First-principles data

| formula | case | theory | remark | result |
|---|---|---|---|---|
| ScBr(ads) on (Al,Sc)-terminated Al3Sc(111) with preadsorbed Al (13.8 nm⁻²) | in-plane cell area 1.16 nm² | rev-vdW-DF2 | - | net Bader charge on the adsorbate 0.73 e; work function change on adsorption 0.54 eV; highest harmonic wavenumber of the adsorbate 347 cm-1 |
| adsorbed SiCl4 on alpha-quartz SiO2(0001), 9.7 geminal SiOH/nm² | not dissociated, surface concentration 0.70E14 cm-2 | r²SCAN+rVV10 | - | net Bader charge on the adsorbate 0.01 e; vacuum level shift on adsorption -0.04 eV |
| surface-bound SiH3SiH2SiH2 on IrSi (011) in the b < a < c axis setting, Si-terminated | - | rev-vdW-DF2 | an adsorbate has partly split; some starts fell apart, so it may be short-lived | net Bader charge on the adsorbate 0.69 e; work function change on adsorption (one adsorbate per 1.57 nm²) -0.22 eV; highest harmonic wavenumber of the adsorbate 2127 cm-1 |
| SiMe3Cl adsorbed on Mo(110), with half a layer of O in threefold hollows (2×1) | not dissociated, surface concentration 0.89E14 cm-2 | r²SCAN+rVV10 | at best metastable, as a reacted form is lower in r2SCAN+rVV10 | net Bader charge on the adsorbate 0.05 e; work function change on adsorption -1.16 eV |
| HCOO adsorbed on Rh(111) precovered with 3.0 CH2CHCH2 per nm² | 1.01 nm² cell | rev-vdW-DF2 | - | net Bader charge on the adsorbate -0.59 e; work function change on adsorption -0.01 eV; highest harmonic wavenumber of the adsorbate 2905 cm-1 |
| AlH2 adsorbed on Al/Ir-terminated IrAl(110) | - | rev-vdW-DF2 | a bond is so stretched that an adsorbate may be little more than its pieces | net Bader charge on the adsorbate 1.06 e; work function change on adsorption (one adsorbate per 1.02 nm²) -0.17 eV; highest harmonic wavenumber of the adsorbate 1960 cm-1 |
| surface-bound Pt(CH3) on PtSi (011) in the b < a < c axis setting, Si-terminated | - | rev-vdW-DF2 | - | net Bader charge on the adsorbate -0.78 e; work function change on adsorption (one adsorbate per 1.58 nm²) -0.04 eV; highest harmonic wavenumber of the adsorbate 3028 cm-1 |
| SiMe2Cl2 adsorbed on bare Ir(111) | not dissociated, surface concentration 0.98E14 cm-2 | r²SCAN+rVV10 | at best metastable, as a reacted form is lower in r2SCAN+rVV10 | net Bader charge on the adsorbate 0.07 e; work function change on adsorption -0.62 eV |
| P2 adsorbed on Al-terminated γ-TiAl(110) | - | rev-vdW-DF2 | - | net Bader charge on the adsorbate -2.69 e; work function change on adsorption (one adsorbate per 1.37 nm²) 0.11 eV; highest harmonic wavenumber of the adsorbate 305 cm-1 |
| Ru(CH3)(CO) adsorbed on Ru(0001) | - | rev-vdW-DF2 | some starts fell apart, so it may be short-lived | net Bader charge on the adsorbate -0.29 e; work function change on adsorption (one adsorbate per 1.02 nm²) -0.06 eV; highest harmonic wavenumber of the adsorbate 2984 cm-1 |
| PCl3 on a Si(100)-(2×1) slab whose dimer atoms each carry one H | not dissociated, surface concentration 0.85E14 cm-2 | r²SCAN+rVV10 | at best metastable, as a reacted form is lower in r2SCAN+rVV10 | net Bader charge on the adsorbate -0.02 e; vacuum level shift on adsorption 0.17 eV |
| Ti(CH3)Cp2 adsorbed on Si-terminated C49-TiSi2(021) (axes a < c < b) | - | rev-vdW-DF2 | some starts fell apart, so it may be short-lived | net Bader charge on the adsorbate -0.23 e; work function change on adsorption (one adsorbate per 1.9 nm²) -1.14 eV; highest harmonic wavenumber of the adsorbate 3157 cm-1 |